First-principles data

Al(CH₃)₂Cl* → Al(CH₃)₂* + Cl* step on Al-terminated Al₃Ta(110) at a CH₃O precoverage of 8.6 nm⁻², 1.4 nm² cell by harmonic transition-state theory on RPBE//rev-vdW-DF2 (remark: the layer has a lower arrangement that the search missed; the saddle has no imaginary mode on a rigid slab; the surface itself rearranges; the layer rearranges into a higher form than its reference, and a lower one may exist; may be too fast, as any rise to the separated fragments isn't counted) => log10 of the reaction probability per collision from the gas (300 °C, if the layer doesn't block it) -43.8
the reaction HCOOH* → HCOO* + H* on Ru(10-15) precovered with 0.6 cymene per nm², 1.69 nm² cell, cymene: p-cymene by harmonic transition-state theory on rev-vdW-DF2 (remark: this method missed its lab check on clean surfaces' barriers; the search may have missed a lower arrangement of the layer; any barrier to entering the layer is left out) => log10 of the reaction probability per collision from the gas (300 °C, if the layer doesn't block it) 0.0